Simulation summary

crystal, system, functional, remark, result
an As vacancy near the interface of pseudomorphic In0.5Al0.5As on In0.5Ga0.5As(001), "3.7 Å into the In0.5Ga0.5As from interface 1, at a site bonded to 2 Ga + 2 In", TASK, one site in one model; one charge is only metastable; the same calculation in HSE06 missed its lab check, transition level above valence band of In0.5Ga0.5As (+3/+2) -0.27 eV; transition level above valence band of In0.5Ga0.5As (+3/+1) -0.53 eV; transition level above valence band of In0.5Ga0.5As (+2/+1) -0.79 eV
an As vacancy near the interface of Al2O3 on cation-terminated In0.5Ga0.5As(001), "2.0 Å into the In0.5Ga0.5As from interface 1, the upper cation-terminated (001) face of In0.5Ga0.5As against Al2O3, at a site bonded to 2 Ga + 2 In", TASK, one site in one model; includes a wider rearrangement of the stack; the same calculation in HSE06 missed its lab check, transition level above valence band of In0.5Ga0.5As (+1/-1) 0.53 eV
"vacant As site close to the coherent, pseudomorphic In0.5Ga0.5As/InP(001) interface", "3.7 Å into In0.5Ga0.5As from interface no. 1, site having 2 Ga and 2 In atoms as bonding partners", hybrid DFT (HSE06), one site in one model; one charge is only metastable; not converged with the cell's size; this method missed its lab check, transition level above valence band of In0.5Ga0.5As (+1/-1) 0.73 eV; transition level below conduction band of In0.5Ga0.5As (+1/-1) -0.21 eV; transition level above valence band of InP (+1/-1) 1.19 eV; transition level below conduction band of InP (+1/-1) 0.13 eV; transition level above valence band of In0.5Ga0.5As (0/-1) 0.67 eV; transition level below conduction band of In0.5Ga0.5As (0/-1) -0.16 eV